Simulation summary

* Nb4N3 (I4/mmm), dissolved Cd, rich limits set by the pure elements or spontaneous vacancies, ignoring other compounds: PBEsol on r²SCAN geometries (remark: the same calculation in r2SCAN missed its lab check) equilibrium activation energy Q for diffusion via Nb vacancies in the Nb-rich limit, measured from its lowest-energy site 5.46 eV, N-rich equilibrium activation enthalpy of diffusion via V_Nb, with its most stable site as the zero of energy 3.42 eV